ScInGa2 in P4/mmm
functional: r2SCAN meta-GGA
real dielectric function ε$_{1}$(633 nm): -15
imaginary permittivity ε″ at 633 nm: 36

ordered Zr$_{0.5}$Ti$_{0.5}$Ta in F$\bar{4}$3m
functional: r2SCAN meta-GGA
real dielectric function ε$_{1}$(633 nm): -3.7
imaginary permittivity ε″ at 633 nm: 11

Sc$_{4}$RhPd$_{2}$In in R$\bar{3}$m
functional: r2SCAN meta-GGA
real dielectric function ε$_{1}$(633 nm): -1.8
imaginary permittivity ε″ at 633 nm: 9.1

V2Ru5Rh in I4/mmm
functional: r2SCAN meta-GGA
real dielectric function ε$_{1}$(633 nm): -7.4
imaginary permittivity ε″ at 633 nm: 45

CeNiSn in Pnma
functional: r2SCAN meta-GGA
real dielectric function ε$_{1}$(633 nm): 3.2
imaginary permittivity ε″ at 633 nm: 20

SrIrIn$_{3}$ in Imma
functional: r2SCAN meta-GGA
real dielectric function ε$_{1}$(633 nm): 4.0
imaginary permittivity ε″ at 633 nm: 21

PtCuZn in Imm2
functional: r2SCAN meta-GGA
real dielectric function ε$_{1}$(633 nm): -6.6
imaginary permittivity ε″ at 633 nm: 17

Sr2ScRh4As3 in P-4m2
functional: r2SCAN meta-GGA
real dielectric function ε$_{1}$(633 nm): 2.8
imaginary permittivity ε″ at 633 nm: 13

PdAg2Zn3 in P4/mmm
functional: r2SCAN meta-GGA
real dielectric function ε$_{1}$(633 nm): -16
imaginary permittivity ε″ at 633 nm: 2.8

Sr$_{3}$Al$_{3}$Ge$_{2}$ in Cmcm
functional: r2SCAN meta-GGA
real dielectric function ε$_{1}$(633 nm): 6.4
imaginary permittivity ε″ at 633 nm: 16

AgAu$_{4}$In in Cmmm
functional: r2SCAN meta-GGA
real dielectric function ε$_{1}$(633 nm): -17
imaginary permittivity ε″ at 633 nm: 8.2

Y$_{4}$RhAl in F$\bar{4}$3m
functional: r2SCAN meta-GGA
real dielectric function ε$_{1}$(633 nm): 3.3
imaginary permittivity ε″ at 633 nm: 16